BN, neutral boron vacancy (VB) in a sheet, supercell of 32 atoms
functional: r²SCAN
net spin magnetic moment per cell: 3 μB
maximum site-projected spin moment: 0.596 μB

Mo2S3Se (Cm, no. 8), isolated sheet, 2L
functional: HSE06@PBE
remark: doubtful
VBM depth below vacuum: 5.94 eV

LiAl3 (I4/mmm, no. 139), (100) face, slab thickness = 10.1 Å
functional: PW91
remark: doubtful: it includes the strain energy of another functional's geometry
surface energy per unit area: 0.85 J m-2

Nb2BP (P6_3/mmc, no. 194)
functional: PET-MAD-S 1.6 (machine-learned potential)
lowest zone-centre optic mode frequency (negative when imaginary): 118.8 cm⁻¹

Li3Al2GaO6 (C2/m, no. 12)
functional: r2SCAN+D3(BJ)-ATM
electron effective mass: 0.54 m0

ZrTi3Si8 (Amm2, no. 38), neutral silicon vacancy (VSi) (next to 4 Si, 3 Ti and 1 Zr), 36-atom supercell, elemental reference states
functional: r²SCAN
E_form: 1.26 eV

Cd2HgSSe2 (Imm2), (100) surface, 8.5 Å film
functional: GGA-PBEsol
surface energy per unit area: 0.31 J m-2

CaHF (F-43m, no. 216)
functional: r²SCAN
remark: doubtful: it includes the strain energy of another functional's geometry
ΔEf: -2.44 eV/atom

TaMo3N4 (P-6m2, no. 187)
functional: GGA-PBEsol
DOS within ~0.4 eV of EF: 0.331 states/eV per atom
Hill shear modulus: 241.0 GPa
Young's modulus (Voigt–Reuss–Hill average): 595.3 GPa
C11: 643.2 GPa
C12: 206.7 GPa
C13: 222.4 GPa

InAlN2 (I-42d, no. 122), lead atom occupying an indium lattice site (PbIn), 1-in-8 replacement
functional: SevenNet-l3i5 (machine-learned potential)
energy of substitution: 2.00 eV

HfTiO4 (Pmc2_1, no. 26)
functional: PET-OMAD-S (machine-learned potential)
mean atomic volume: 18.3 Å^3/atom

SiO2 (P1, no. 1), phosphorus atom occupying an oxygen lattice site (PO) (site 6 of 8), 1-in-16 replacement
functional: HSE06@PBE
theoretical energy of the lowest unoccupied state relative to the highest occupied state: 2.766 eV
net spin magnetic moment per cell: 1 μB
maximum site-projected spin moment: 0.315 μB